DFT results

| Formula | System | Method | Remark | ²⁹Si Fermi contact term [MHz] | Anisotropic ²⁹Si hyperfine constant b (A∥ = a + 2b) [MHz] |
|---|---|---|---|---|---|
| diamond cubic silicon | zirconium interstitial defect (Zr<sub>i</sub>), charge +2, spin 1, about C3v symmetry, nucleus: Si with 4 Si at 2.35 to 2.36 Å, 4.54 Å from the atom with the most spin, mean of 6 alike | r²SCAN on HSE06 geometries | the isotropic part lacks core polarization | -7.79 | -0.17 |